Calculated properties

With GGA-PBEsol, we obtain for CsLi2RbS2 (P4mm) a static dielectric constant of 8.9. Calculations on AgLiO4Sr2 (P4/mmm) with r2SCAN+D4 (remark: doubtful) yield a static dielectric constant of 13.2. Calculations on F3NSr3 (Pm-3m) with GGA-PBEsol (remark: doubtful) yield a static dielectric constant of 15.2. Calculations on CdCu2O4 (I4_1/amd) with GGA-PBEsol (remark: doubtful) yield a static dielectric constant of 15.0.